Simulation summary

Within ωB97M-V//ωB97X-D3(BJ), gaseous PdCpF (name: (cyclopentadienyl)fluoropalladium) is found to have a Pd 4d weight in the excess-electron MO of the relaxed anion of 52 %, a C 2p weight in the excess-electron MO of the relaxed anion of 34 %, a F 2p weight in the excess-electron MO of the relaxed anion of 5 %, a weight of the relaxed anion's excess-electron orbital outside the span of the occupied free-atom shells of 4 % and a r_rms (added-electron orbital, anion at its optimized geometry) of 1.8 Å.
Within ωB97M-V//ωB97X-D3(BJ), gaseous PdI (name: palladium monoiodide) is found to have a Pd 4d weight in the excess-electron MO of the relaxed anion of 67 %, an I 5p weight in the excess-electron MO of the relaxed anion of 21 %, a Pd 5s weight in the excess-electron MO of the relaxed anion of 8 %, a weight of the relaxed anion's excess-electron orbital outside the span of the occupied free-atom shells of 4 % and a r_rms (added-electron orbital, anion at its optimized geometry) of 1.6 Å.
Within ωB97M-V//ωB97X-D3(BJ), gaseous Pd(OH)2 (name: dihydroxopalladium) is found to have a Pd 4d weight in the excess-electron MO of the relaxed anion of 55 %, an O 2p weight in the excess-electron MO of the relaxed anion of 17 %, a Pd 5s weight in the excess-electron MO of the relaxed anion of 14 %, a weight of the relaxed anion's excess-electron orbital outside the span of the occupied free-atom shells of 13 % and a r_rms (added-electron orbital, anion at its optimized geometry) of 1.5 Å.